formula & symmetry & case & theory & remark & result \\
\hline
beta-USi2 & P6/mmm & - & LDA & - & calculated band gap 0.0 eV \\
monoclinic Sn$_{2}$PtS$_{4}$Se$_{2}$ & Cm & atomically thin sheet, 2 layers thick & r2SCAN+D3(BJ) & doubtful & electron affinity 5.1 eV \\
orthorhombic MgCdSTe & I2$_{1}$2$_{1}$2$_{1}$ & As incorporated on the S sublattice, 1 out of 8 & HSE & doubtful: it includes the strain energy of another functional's geometry & substitution energy 2.5 eV \\
trigonal SnAu$_{2}$InBi & P3m1 & - & r²SCAN & - & lattice constant a 4.616 Å; lattice constant c 15.29 Å; density 9.850 g/cm³; mean distance to the nearest neighbour 2.767 Å; mean distance from Au to its 5 nearest neighbours 2.768 Å \\
IrMnO4 & I41md & neutral Ir-on-Mn antisite, 24-atom cell & HSE & doubtful: the cells may be in different spin or electronic states, so their differences needn't come from the stated change & calculated gap between filled and empty levels 0.000 eV; net spin moment of the cell 0.500 μB; largest spin moment on one atom 2.934 μB \\
VTa2NbC4 & I-4m2 & - & v2-sregTM & - & density of states within about 0.4 eV of the Fermi level 0.449 states/eV per atom \\
orthorhombic Rb$_{2}$Mg$_{3}$GeP$_{4}$ & C222 & C incorporated on the P sublattice, 1 out of 16 & r²SCAN & - & net spin moment of the cell 1 μB; largest spin moment on one atom 0.472 μB \\
Sc2HfP2 & P4/mbm & Cl substituting for P, 1 in 16 & GGA-PBEsol & - & density of states within about 0.4 eV of the Fermi level 0.698 states/eV per atom \\
rhombohedral Sc$_{4}$Ir$_{2}$Rh & R-3m & - & GGA-PBEsol & - & elastic constant C33 181.7 GPa; elastic constant C44 61.38 GPa; Poisson's ratio (Hill average) 0.334; longitudinal speed of sound in a polycrystal 4.808 km/s; transverse speed of sound in a polycrystal 2.403 km/s; elastic Debye temperature 305.4 K \\
hexagonal Au$_{2}$ZnGa$_{2}$ & P6$_{3}$/mmc & Ag incorporated on the Au sublattice, 1 out of 12 & GGA-PBEsol & - & substitution energy 0.7 eV \\
cubic YCu$_{3}$O$_{4}$ & Pm-3n & neutral interstitial C atom, vs. pure elements, 32 atoms/cell & HSE & doubtful: it includes the strain energy of another functional's geometry & defect formation energy 3.0 eV \\
RbLiTeCl6 & P312 & - & GGA-PBEsol & - & calculated widest gap near the Fermi level 3.079 eV; calculated gap between filled and empty levels 3.079 eV \\
bixbyite diindium trioxide & Ia-3 & Ca incorporated on the In sublattice (site 1 of 2), 1 out of 16 & HSE & doubtful: it includes the strain energy of another functional's geometry & substitution energy 0.0 eV \\
monoclinic SrCa$_{4}$O$_{5}$ & C2/m & - & SevenNet-0 (machine-learned potential) & without LO-TO splitting & top optical phonon 433 cm⁻¹ \\
cubic YB$_{6}$ (yttrium hexaboride) & Pm-3m & Se incorporated on the B sublattice, 1 out of 24 & GGA-PBEsol & doubtful & substitution energy 3.6 eV \\
Ta3Mo2 & I4/mmm & - & GGA-PBEsol & - & lowest optical phonon at the zone centre (negative if imaginary) 70.89 cm⁻¹ \\
As2Te3 & - & sheet & r²SCAN & - & electron affinity 4.3 eV \\
monoclinic MgLa$_{2}$Co$_{2}$(010) surface & C2/m & thickness t = 11.4 Å & r²SCAN & - & mean distance to the nearest neighbour 2.498 Å; distance between the film's outermost nuclei 9.415 Å; shortest distance between two atoms 2.190 Å \\
orthorhombic Si$_{11}$C & Pmm2 & - & r²SCAN & - & calculated gap between filled and empty levels 0.000 eV \\
tetragonal Sr$_{2}$MgRhO$_{6}$ & I4/m & - & r²SCAN & not the ground state & calculated band gap 0.0 eV \\
orthorhombic Ti$_{3}$MoRh & Cmcm & - & HSE & - & density of states within about 0.2 eV of the Fermi level 0.763 states/eV per atom \\
trirutile lithium hexafluorogermanate(100) surface & - & thickness t = 9.2 Å & GGA-PBEsol & - & ionization potential 7.9 eV \\
trigonal Ge$_{2}$Te$_{3}$ & P-31m & - & LAK & doubtful: it includes the strain energy of another functional's geometry & energy of formation 0.1 eV per atom \\
tetragonal NaLiSeO$_{4}$(100) surface & I-4 & thickness t = 5.3 Å & HSEsol & - & calculated smallest direct gap 6.188 eV \\